DFT results

## polar orthorhombic (Pca21) ZrO2 with Ti on 6.25% of the cation sites, (001)-oriented film at -3% biaxial strain, single Zr30Ti2O64 special quasirandom structure
r2SCAN+rVV10 results
mean qB(Ti): 2.35 e
mean qB(Zr): 2.68 e
mean qB(O): -1.33 e